Formula & Symmetry & Case & Functional & Remark & Relaxation volume [Å³] \\
\hline
N$_5$Ta$_4$ & I4/m & C at a vacancy trap on the Ta sublattice, 1-fold N-coordinated C, matrix N moved away from the lattice positions & r²SCAN & rough, from a coarse k-mesh & 4.0 \\